r2SCAN+rVV10 predicts that a surface Si atom (bonded to 3 O, and to O of the adsorbate; 1.9 Å below the adsorbate-free surface's top heavy atom) beside reacted butanal (turned into C4H9O2 (with OH from the slab, on Si)) on (101)-oriented α-cristobalite SiO<sub>2</sub> with a single-silanol surface concentration of 4.9 × 10¹⁴ cm⁻² (areal coverage of 0.61 per square nanometer) (remark: other products may be lower) has a shortest bond length Si-O of 1.61 Å, a longest bond length Si-O of 1.62 Å and a bond length Si-O (to the adsorbate) of 1.61 Å.